DFT results

At the r²SCAN level, the (111) facet of MnP-type PdSi [Pnma, No. 62] shows a surface energy per unit area of 1.28 J/m^2.
At the r2SCAN+rVV10 level, the (100) facet of Cr3Si-type Nb₃Al shows a surface energy per unit area of 2.49 J/m^2.
According to r²SCAN, the (100) facet of triclinic Na₄BaTi₂Si₁₀B₂O₃₀ [P-1, No. 2] has a surface energy per unit area of 1.00 J/m^2.
According to r²SCAN, the (21-30) facet of hexagonal SrPd₂Ag₃ intermetallic [P6/mmm, No. 191] has a surface energy per unit area of 1.08 J/m^2.
At the r²SCAN level, the (10-12) facet of trigonal Mn₆Co₅Ga intermetallic [P3m1, No. 156] shows a surface energy per unit area of 2.10 J/m^2.
At the r2SCAN+U+rVV10 level, the (201) facet of orthorhombic CuNi₃O₄ (copper nickel oxide) [Cmmm, No. 65] shows a surface energy per unit area of 1.38 J/m^2.
According to r²SCAN, the (11-20) facet of hexagonal Zr₆CoBi₂ intermetallic [P-62m, No. 189] (treated as non-magnetic) has a surface energy per unit area of 1.36 J/m^2.
According to r²SCAN, the (10-12) facet of hexagonal HfTa₂GeC₂ [P6₃/mmc, No. 194] has a surface energy per unit area of 2.16 J/m^2.
According to r²SCAN, the (011) facet of orthorhombic Pb₁₅TiO₁₇ (lead titanium oxide) [Pmm2, No. 25] (remark: may be polar) has a surface energy per unit area of 0.25 J/m^2.
According to r²SCAN, the (112) facet of tetragonal ZrNbAl₆ intermetallic [P4/mmm, No. 123] has a surface energy per unit area of 1.68 J/m^2.
At the r²SCAN level, the (001) facet of tetragonal TaNi₇P₂ (tantalum nickel phosphide) [I4/mmm, No. 139] (treated as non-magnetic) shows a surface energy per unit area of 1.64 J/m^2.
According to r2SCAN+rVV10, the (01-12) surface of Ra4CoO6 [R-3c] (no spin) has a surface energy per unit area of 0.88 J/m^2.